Calculated properties

Interstitial S (S(i)) diffusion in Pt (platinum) (space group No. 225) (under 1 bar of S2, as if the solution stayed dilute and no compound formed) was studied in r2SCAN+rVV10 + harmonic transition-state theory on rescaled r2SCAN geometries and vibrations (remark: not checked against measurements; run without spin, though r2SCAN would give the crystal moments; the small cell strains the interstitial, raising its energy; the small cell strains the saddle, raising its energy), where its log10 of the permeability in atoms/(m s) (100 °C) equals -20.5, its log10 of the permeability in atoms/(m s) (400 °C) equals -3.6 and its log10 of the permeability in atoms/(m s) (800 °C) equals 4.3. Vacancy-mediated Be diffusion in Mo2C (dimolybdenum carbide) (space group No. 60) (on Mo's site, paired with a vacancy of Mo, axes a < c < b) was studied in r²SCAN (remark: this method missed its lab check), where its activation energy of diffusion at a fixed vacancy concentration equals 2.13 eV. Within r2SCAN ΔSCF on r2SCAN+rVV10 geometries, a surface Hf atom (bonded to 4 O and 2 F, and to N of the adsorbate; 0.9 Å below the adsorbate-free surface's top heavy atom; one of 2 alike) beside intact adsorbed HfCp(NMe2)3 on fluorinated monoclinic HfO2(001), with 7.6 bridging F per nm² (coverage 0.95 per nm²) (remark: its lab check passed, but had no case like this; one of several forms of this termination; the surface is metastable, as it has a lower form; its calibration, in a metal, may not carry over; less sure for a transition metal in a compound) is found to have a core-level Hf 4f7/2 binding energy (from the vacuum level of the adsorbate-free surface, calibrated to one measured line) of 22.51 eV. Within RPBE + transition-state theory with a kT/h prefactor, a Si dangling bond (two O neighbors and one Si neighbor) near the interface between SiO2 and Si0.75Ge0.25(110) pseudomorphically strained to Si (1.4 Å into the amorphous SiO2 from interface 1, total charge 0, reaction: Si-Cl + H2O → Si-OH + HCl) (remark: one path at one site in one model; a higher saddle may be missing; not checked against measurements) is found to have a log10 of the zero-point-corrected forward rate per second (at 125 °C) of 2.2, a log10 of the zero-point-corrected forward rate per second (at 400 °C) of 6.8, a log10 of the zero-point-corrected reverse rate per second (at 125 °C) of -0.2 and a log10 of the zero-point-corrected reverse rate per second (at 400 °C) of 5.4. Within PBEsol on r2SCAN geometries, one impact of a neutral 35 eV Ar atom on rearranged configuration of F- and NH-bearing amorphous Si3N4 (incident along the normal, on a line that passes 1.77 Å from H 0.7 Å above the top and 1.30 Å from N at the top, slab at 0 K) (remark: not checked against measurements; a longer run might end differently; one trajectory, not a mean; a learned potential made the glass) is found to have a lasting energy change (of the relaxed slab and whatever left it, at rest, over the untouched slab and the free projectile) of 0.58 eV. Within ωB97M-V/SMD//B3LYP-D4 with no outer waters, the aqueous conversion of [Zr(C6H5O)(OH)3(H2O)2] (distorted octahedral, singlet, ligand bound by 1 phenolic O) to [Zr(C6H5O)(OH)3(H2O)3] (pentagonal bipyramidal, singlet, ligand bound by 1 phenolic O) (balanced by liquid water; ligand, in any protonation state: phenolate) (remark: not checked against measurements) is found to have a standard Gibbs energy change at 25 °C of 34.7 kJ/mol. Within LAK on r2SCAN geometries, an In atom (bonded to 6 O; 3.89 Å from the defect) at an O vacancy (charge +2; the missing O was bonded to 1 Ga and 3 Zn; nearest metals Zn at 2.4 Å, Zn at 2.5 Å, Zn at 2.6 Å, Ga at 2.7 Å and In at 3.1 Å) in amorphous In-Ga-Zn oxide (In:Ga:Zn = 3:2:1) (remark: such values missed their lab check, which had only other elements; a learned potential made the glass) is found to have a quadrupole coupling C_Q of ¹¹⁵In of 215 MHz. Within r2SCAN + transition-state theory with a kT/h prefactor, a regular Si-Si bond near the SiO2/strained-Si0.5Ge0.5(001) interface (lattice-matched in plane to Si) (1.6 Å into the Si0.5Ge0.5 from interface 1, total charge 0, reaction: Si-Si + NH3 → Si-NH2 + H-Si) (remark: one path at one site in one model; an end point may not be fully relaxed; not checked against measurements) is found to have a log10 of the zero-point-corrected reverse rate per second (at 125 °C) of -8.1 and a log10 of the zero-point-corrected reverse rate per second (at 400 °C) of 0.7. the Sn(CH3)(OH)3 + H2O → Sn(OH)4 + CH4 TS (protolysis, gas phase) (singlet path) was studied in ωB97X-D3(BJ), where its H-C distance (forming bond) equals 1.37 Å and its H-C Mayer bond order (forming bond) equals 0.49. An Y substitutional on Ni in NiAl (nickel monoaluminide) (space group No. 221) (rich limits set by the pure elements or spontaneous vacancies, ignoring other compounds) was studied in RPBE on r2SCAN geometries (remark: not checked against measurements; may not be converged with the cell's size), where its solution energy (Ni-rich, Y from bulk Y) equals 3.52 eV and its solution energy (Al-rich, Y from bulk Y) equals 2.48 eV. The ligand transfer F* + Ga(NMe2)3 → NMe2* + GaF(NMe2)2, which hands NMe2 to a top In atom (originally bonded to 6 F) on (01-12) surface of InF3 (1.17 nm² cell) was studied in rev-vdW-DF2//r2SCAN+rVV10 (remark: r2SCAN+rVV10 missed its lab check on barriers; a higher saddle may lie on the way; a lower path may exist; the saddle may be that of another motion), where its activation barrier (from the adsorbed state) equals 1.46 eV and its transition-state energy (relative to the separated reactants) equals -1.29 eV. a Si vacancy near the interface of Al2O3 on Si(001) (8.6 Å into the Si from interface 2, the lower (001) face of Si against Al2O3, at a site bonded to 4 Si) was studied in HSE (remark: one site in one model; a broken-symmetry spin state; this method missed its lab check), where its transition level above valence band of Si (+1/0) equals 0.17 eV, its transition level below conduction band of Si (+1/0) equals 0.96 eV, its transition level above valence band of amorphous Al2O3 (+1/0) equals 3.57 eV, its transition level below conduction band of amorphous Al2O3 (+1/0) equals 1.87 eV, its transition level above valence band of Si (0/-1) equals 0.69 eV and its transition level below conduction band of Si (0/-1) equals 0.44 eV. the gas-phase protolysis Pt(MeCp)(CH3)2F + HF → Pt(MeCp)(CH3)F2 + CH4 was studied in transition-state theory with Eckart tunneling on r2SCAN-D4//ωB97X-D3(BJ) (remark: the same calculation in ωB97M-V missed its lab check on rates; part of the path wasn't followed, so the barrier may be higher), where its log10 of the rate constant in cm³ molecule⁻¹ s⁻¹ (100 °C, high-pressure limit) equals -30.4, its log10 of the rate constant in cm³ molecule⁻¹ s⁻¹ (200 °C, high-pressure limit) equals -26.7, its log10 of the rate constant in cm³ molecule⁻¹ s⁻¹ (300 °C, high-pressure limit) equals -24.3 and its log10 of the rate constant in cm³ molecule⁻¹ s⁻¹ (400 °C, high-pressure limit) equals -22.6. Within HSE06 ΔSCF on r2SCAN geometries, an O atom (neighbours In at 2.03 Å (which has 4 O), Zn at 2.05 Å (3 O), In at 2.13 Å (5 O), In at 2.29 Å (6 O); 2.96 Å from the defect) at an O vacancy with one H 2.2 Å away (charge -1; as H on metal; the missing O was bonded to 1 In and 3 Zn; the metals nearest to the vacant site are Zn at 1.5 Å, In at 1.9 Å, Zn at 2.4 Å, Zn at 2.5 Å and Zn at 3.7 Å) in amorphous In-Ga-Zn oxide (In:Ga:Zn = 2:1:2) (remark: not checked against measurements; a learned potential made the glass; metals trap two of the electrons, and in HSE06 such forms are almost never as stable as charge +1; without the cell's charged background, about 0.2 eV higher per unit of positive charge) is found to have a core-level O 1s binding-energy shift (relative to its element's mean in the defect-free film) of 0.25 eV. Re on C's site in C (space group Fd-3m) (charge +1, spin 1, about Td symmetry, nucleus: C with 4 C at 1.52 to 1.54 Å, 5.06 Å from the atom with the most spin, mean of 12 alike) was studied in r2SCAN on HSE06 geometries, where its net spin on the atom (in its Voronoi cell) equals 0.002 electrons. Within r2SCAN+rVV10, a surface Al atom (bonded to 9 Al, and to B of the adsorbate; level with the adsorbate-free surface's top heavy atom; one of 2 alike) beside the adsorbed product of the step BH3 → BH2* + H* on Al(111) (clean surface) (coverage 0.91 per nm²) (remark: the product may have lower forms) is found to have a shortest bond length Al-Al of 2.80 Å, a longest bond length Al-Al of 2.95 Å and a bond length Al-B (to the adsorbate) of 2.18 Å. An Al substitutional on Ga neighboring a Cd substitutional on Ga in wurtzite gallium nitride (space group No. 186) (charge 0, spin 1/2, about Cs symmetry, nucleus: N with 3 Ga at 1.90 to 1.92 Å and 1 Cd at 2.14 Å, 3.55 Å from the atom with the most spin, mean of 2 alike) was studied in HSE, where its isotropic ¹⁴N hyperfine coupling a equals 1.72 MHz, its axial ¹⁴N hyperfine coupling b (A∥ = a + 2b) equals 2.90 MHz, its quadrupole coupling eQVzz/h of ¹⁴N equals -0.70 MHz, its field-gradient asymmetry η equals 0.64, its net spin on the atom (in its Voronoi cell) equals 0.052 electrons and its net s spin on the atom (in its PAW sphere) equals 0.001 electrons. Within HSE06 ΔSCF, an O atom (bonded to 2 Ge at 1.77 Å with an angle of 125°; 3.9 Å from the defect's centre; 5.0 Å into the amorphous GeO2 from the interface) at a Ge dangling bond (backed by three O) (charge 0; spin moment 1 μB; 3.6 Å into the amorphous GeO2 from the interface) in a stack of GeO2 layer on the (001) surface of germanium (remark: atoms' shifts narrowly missed their lab check; one small model of the interface; the mean of any spin-split line) is found to have a core-level O 1s binding-energy shift (relative to the same atom without the defect) of 0.01 eV. Within TASK, O vacancy with added Se near the amorphous SiO2/amorphous InGaZnO4 interface (1.3 Å into the amorphous InGaZnO4 from interface 1) (remark: one site in one model; a metastable level in HSE06; the glass itself may hold the carrier; includes a wider rearrangement of the stack; an unsure charge correction; the same calculation in HSE06 missed its lab check) is found to have a transition level above valence band of amorphous InGaZnO4 (+4/+3) of 1.66 eV. The etch step (*O)SiF3 + NF3(g) → *ONF2 + SiF4(g) (NF3 breaking the last Si-O back bond; once the site has reacted with 2 HF) on amorphous SiO2 surface with 4.1 fluorine atoms per square nanometer (at the Si that starts bonded to F at 1.56, F at 1.57, F at 1.57 and O at 1.60 Å, whose 1.60 Å bond breaks, 1.45 nm² cell) was studied in r2SCAN+rVV10 (remark: not checked against measurements; one patch of a glass that a learned potential made; one site of one small amorphous model; the surface is metastable, as it has a lower form), where its adsorption energy before reaction (negative if bound) equals -0.23 eV and its reaction energy (from the separated reactants to the separated products) equals -0.32 eV. the reaction Si3H8* → SiH3SiH2* + SiH3* on Ni-terminated δ-Ni2Si(100) (axes b < a < c) precovered with 5.7 Cl per nm² (1.05 nm² cell) was studied in rev-vdW-DF2 (remark: not checked against measurements; an adsorbed state may be short-lived; it may split as it lands; the layer rearranges into a higher form than its reference, and a lower one may exist; an adsorbate has partly split), where its reaction energy (each species adsorbed separately) equals -1.59 eV. An O atom (bonded to 1 In and 2 Ga; 2.30 Å from the defect) at interstitial H (charge +1; as a hydroxyl; nearest metals Ga at 2.4 Å, In at 2.5 Å, Ga at 2.5 Å, Ga at 2.8 Å and Ga at 3.0 Å) in amorphous InGaZnO_x (In/Ga/Zn molar ratio 2/3/1) was studied in LAK on r2SCAN geometries (remark: such values missed their lab check; a learned potential made the glass; includes a lasting rearrangement of the glass), where its quadrupole coupling C_Q of ¹⁷O equals 5.13 MHz. Within TASK on r2SCAN+rVV10 geometries, (001)-oriented polar orthorhombic Hf0.5Zr0.5O2 (space group Pca2_1) between short-circuited (110)-oriented tungsten electrodes (8 cation planes thick, ordered alloy, bcc W strained to fit the film, abrupt single-domain model, polarization counted from cubic fluorite, with Mo in place of the metal of the electrode's first plane at its top interface) (remark: not checked against measurements; such voltages were far off in lab checks, mostly with the wrong sign) is found to have a built-in voltage (top electron barrier minus bottom, at zero displacement field) of -0.17 V. a 3-atom bismuth cluster supported on monolayer SnS2 in the 1T phase (lowest form found, unreacted with the surface) was studied in rev-vdW-DF2 (remark: the same calculation in r2SCAN+rVV10 missed its lab check; the intact adatom is only metastable), where its binding energy per atom against isolated adatoms (positive if bound) equals 0.85 eV and its energy to detach one atom as an isolated adatom equals 1.59 eV. Within PBEsol on HSE06 geometries, a Ca substitutional on Ga neighboring a Cl substitutional on O in beta-gallium oxide (space group No. 12) (charge +1, spin 1/2, on the O site with 3 Ga at a mean 1.91 Å and the Ga site with 6 O at a mean 2.00 Å, about C1 symmetry, nucleus: Ca with 5 O at 2.11 to 2.36 Å and 1 Cl at 2.55 Å, part of the defect, 2.36 Å from the atom with the most spin) is found to have a net spin on the atom (in its Voronoi cell) of -0.003 electrons. An ordered monolayer of the phosphonic acid C6H7O3P (R-PO(OH)2 → RPO3H* + ½ H2, R = phenyl) on unmodified nickel (111) (3.85 molecules per nm², 2 per cell) was studied in rev-vdW-DF2, where its mean number of bonds to the surface equals 3 per molecule and its mean bond length from the molecule's O to the surface's Ni equals 2.07 Å. Within r²SCAN, an O atom (neighbours In at 2.04 Å (which has 5 O), In at 2.07 Å (5 O), In at 2.13 Å (5 O); 3.8 Å from the defect) at an O vacancy with one H 2.2 Å away (charge -1; as H on metal; the missing O was bonded to 1 In, 1 Ga and 2 Zn; the metals nearest to the vacant site are Zn at 1.4 Å, Ga at 1.5 Å, Zn at 2.0 Å, In at 2.4 Å and Zn at 3.4 Å) in amorphous In-Ga-Zn oxide (In:Ga:Zn = 4:2:3) (remark: not checked against measurements; a learned potential made the glass; it may ionize in a larger cell; metals trap two of the electrons, and in HSE06 such forms are almost never as stable as charge +1; without the cell's charged background, about 0.2 eV higher per unit of positive charge; with the core hole its sign may differ) is found to have an initial-state O 1s binding-energy shift (relative to its element's mean in the defect-free film) of -0.16 eV and an initial-state O 1s binding-energy shift (relative to the same atom without the defect) of -0.49 eV. the gas-phase protolysis TaH3F2 + H2 → TaH4F + HF was studied in ωB97X-D3(BJ), where its reaction entropy at 298 K and 1 bar equals 37.2 J/(mol K) and its zero-point contribution to the reaction enthalpy equals 4.3 kJ/mol. ZrO2 with the monoclinic P21/c structure and 6.25% cationic substitution by Ce (clamped to the polar phase's (001) plane at +2% biaxial strain, in its own lowest orientation, one quasi-random Zr30Ce2O64 cell) was studied in HSE06 on r2SCAN+rVV10 geometries (remark: not checked against measurements), where its calculated band gap (counting any defect levels) equals 4.08 eV. Within ωB97M-V//ωB97X-D3(BJ), the gas-phase ligand exchange Ti(CH3)2CpCl + Al(CH3)3 → Ti(CH3)3Cp + Al(CH3)2Cl (remark: not checked against measurements; the saddle lies below the separated products) is found to have an activation enthalpy at 298 K (from separated reactants, singlet path) of -32.4 kJ/mol. Within r2SCAN+rVV10, the etch reaction LiF(s) + CH3COOH(g) → Li(CH3COO)(g) + HF(g) of bulk LiF (space group Fm-3m) is found to have an overall reaction energy per atom removed of 2.63 eV. gaseous Ir(C10H16)(C5Me5) (C10H16 has SMILES CC1=C(C)C(C)C(C)=C1C) (from the crystal with space group Pbca, 8 formula units per primitive cell, hypothetical packing copied from the Rh analogue) was studied in rev-vdW-DF2, where its dipole moment equals 1.23 D and its mean Ir-C bond length equals 2.197 Å.